Computed values

CaLa₂ZrO₆ (R-3, No. 148) / r²SCAN / static dielectric constant ε_0 56.1
Tl₂HgSnSe₄ (I-42m, No. 121) / r2SCAN and r2SCAN+rVV10 / static dielectric constant ε_0 26.7
Ca₅(PO₄)₃Br (P6₃/m, No. 176) / r²SCAN / static dielectric constant ε_0 10.0
Ni₂MnSnO₆ (R3, No. 146) / r2SCAN+U and HSE06 / static dielectric constant ε_0 12.7
ZnNiSnO4 (Imma) / r2SCAN+U and PBEsol+U / static dielectric constant ε_0 10.1
MgBe₂S₃ (Cc, No. 9) / r²SCAN / static dielectric constant ε_0 7.3
Zn2NF (Pna21) / r²SCAN / static dielectric constant ε_0 7.7
DyZnPO (R-3m, No. 166) / r²SCAN / static dielectric constant ε_0 17.5
AgMg2AlTe4 (I-42m) / r2SCAN and r2SCAN+rVV10 / static dielectric constant ε_0 8.1
AgZnCo₂F₈ (Cmmm, No. 65) / r2SCAN+U and HSE06 / static dielectric constant ε_0 7.0
K₂CuNbSe₄ (Fddd, No. 70) / r2SCAN and r2SCAN+rVV10 / static dielectric constant ε_0 8.1
Nb2FePtSn2 (I-42d) / r²SCAN / static dielectric constant ε_0 37.8
ThCr2Si2-type BaZn₂P₂ / r²SCAN / static dielectric constant ε_0 29.9
LiCaN (Pnma, No. 62) / r²SCAN / static dielectric constant ε_0 12.1
MgScCrS₄ (Imma, No. 74) / r2SCAN and PBEsol+U / static dielectric constant ε_0 12.8
Ba₅Y₈Mn₄O₂₁ (I4/m, No. 87) / r2SCAN+U and HSE06 / static dielectric constant ε_0 19.2